Calculated properties

## HfZrO4 (Pc), N on O's site next to W on Hf's site, polar orthorhombic phase, Hf and Zr in alternate (001) planes, charge +3, on the O site with 2 Hf at 2.04 to 2.13 Å and 1 Zr at 2.17 Å, atom: W with 1 N at 1.86 Å and 6 O at 1.90 to 2.22 Å, part of the defect
r2SCAN ΔSCF results
remark: such values missed their lab check, which had only other elements
W 4f core-level shift with respect to W_Hf in the +2 charge state: -0.65 eV
initial-state term of ΔE_B(W 4f) (reference: W on the Hf site, defect charge +2): -0.64 eV
W 4f XPS shift due to final-state effects (referenced to tungsten substituting for hafnium in the +2 charge state): -0.01 eV